DFT results

formula  space group  functional  electronic DOS in a window of about ±0.4 eV centered on the Fermi energy [states/eV per atom]
Ni₃Si (trinickel silicide)  Pm3̄m, no. 221  SCAN+rVV10  0.583